DFT results

[HSE06] alpha-Al2O3, Ca-Cu pair (Ca_{Al}–Cu_{i}), energetically preferred configuration in each charge state (remark: the supercell may bias an open shell's anisotropy; not checked against measurements): lowest principal value of the elastic dipole (positive if it expands the crystal) (charge +1, Fermi level at the valence band top) = 31.0 eV, middle principal value of the elastic dipole (positive if it expands the crystal) (charge +1, Fermi level at the valence band top) = 33.2 eV, highest principal value of the elastic dipole (positive if it expands the crystal) (charge +1, Fermi level at the valence band top) = 48.2 eV
[r2SCAN] 4H-SiC in No. 186, Mg-F pair (Mg_{Si}–F_{i}), energetically preferred configuration in each charge state (remark: the spin is unsure; not checked against measurements): lowest principal value of the elastic dipole (positive if it expands the crystal) (charge +1, Fermi level at the valence band top) = 18.1 eV, middle principal value of the elastic dipole (positive if it expands the crystal) (charge +1, Fermi level at the valence band top) = 19.0 eV, highest principal value of the elastic dipole (positive if it expands the crystal) (charge +1, Fermi level at the valence band top) = 28.2 eV